Calculated properties

Sr2Rh3IrGe4 (No. 115) | r2SCAN meta-GGA | interband imaginary permittivity ε″ at 0.5 eV 17 | interband imaginary permittivity ε″ at 0.75 eV 21 | interband imaginary permittivity ε″ at 1 eV 20 | interband imaginary permittivity ε″ at 1.25 eV 19 | interband imaginary permittivity ε″ at 1.5 eV 16 | interband imaginary permittivity ε″ at 2 eV 14
Y3Sc2Mg (No. 123) | r2SCAN meta-GGA | volume-normalized absorption cross section of a small nanosphere in water (400–700 nm) 21 μm²/μm³ | volume-normalized absorption cross section of a small nanosphere in water (700–1350 nm) 7.0 μm²/μm³
Ca2Rh5ZnAs2 (No. 127) | r2SCAN meta-GGA | R at λ = 450 nm 45 % | R at λ = 550 nm 54 % | R at λ = 633 nm 56 % | R at λ = 650 nm 57 %
Sc3As (No. 63) | r2SCAN meta-GGA | largest spin magnetic moment in an atom-centered sphere 0.33 μB | energy change from the most favourable altermagnetic order to the most favourable competing order -11 meV per magnetic atom
TiMn4Al (No. 216) | r2SCAN meta-GGA | d ln μ/d ln V of the magnetic moment μ 2.28 | modulus of hydrostatic compression 96.8 GPa
KCrGeSe3 (No. 11) | r²SCAN+rVV10 | Cr atomic magnetic moment μ(Cr) 2.92 μB
CsAs3O8 (C2/c) | HSE06 hybrid DFT | calculated smallest direct gap 4.60 eV | calculated E_g^SOC 4.61 eV
HoMo3B7 (No. 62) | r2SCAN meta-GGA | average net Bader charge per Ho atom 1.58 e | average net Bader charge per Mo atom 0.86 e | average net Bader charge per B atom -0.60 e